DFT results

crystal & space group & system & functional & remark & result \\
\hline
RuIr3Co3 & P6_3/m & palladium at the ruthenium position (Pd_Ru), 1 in 4 & HSE06 & - & density of electronic states g(E) within roughly 0.4 eV on either side of the Fermi level 0.428 states/eV per atom; electron spin polarization in an energy window around E_F 11.25 %; net spin magnetic moment per cell 36.53 μ_B; max. atomic spin moment m_s 2.295 μ_B \\
L12-ordered Fe3Pt & - & nickel at the platinum position (Ni_Pt), 1 in 8 & HSE06 & doubtful: the cells may be in different spin or electronic states, so their differences needn't come from the stated change & density of electronic states g(E) within roughly 0.4 eV on either side of the Fermi level 0.344 states/eV per atom; electron spin polarization in an energy window around E_F -50.10 %; net spin magnetic moment per cell 78.11 μ_B; max. atomic spin moment m_s 3.289 μ_B \\
MoNi6Al & P4/mmm & neutral molybdenum antisite on the aluminum site (Mo_Al), 32-atom cell & BEEF-vdW & - & density of electronic states g(E) within roughly 0.4 eV on either side of the Fermi level 1.005 states/eV per atom \\
HfPd2Ag & P4/mmm & - & PBEsol & - & density of electronic states g(E) within roughly 0.4 eV on either side of the Fermi level 0.346 states/eV per atom \\
Cu3AsSe4 & I-42m & Mo substituting for As, 1 in 4 & PBEsol & - & density of electronic states g(E) within roughly 0.4 eV on either side of the Fermi level 0.386 states/eV per atom \\
LaPd4Sn2 & P42/mnm & - & rev-vdW-DF2 & - & density of electronic states g(E) within roughly 0.4 eV on either side of the Fermi level 0.583 states/eV per atom \\
Pt2AuCu5 & I4/mmm & palladium at the copper position (Pd_Cu) (next to 8 Cu and 4 Pt), 1 in 20 & r2SCAN & - & density of electronic states g(E) within roughly 0.4 eV on either side of the Fermi level 0.423 states/eV per atom \\
SrRh2B2N & I4/mmm & Ca substituting for Sr, 1 in 5 & r2SCAN & - & density of electronic states g(E) within roughly 0.4 eV on either side of the Fermi level 0.254 states/eV per atom \\